Q: What does DFT-HSE06 give for TlLaTe$_{4}$ (P4/nbm)?
A: The calculated VBM–CBM gap is 0.81 eV.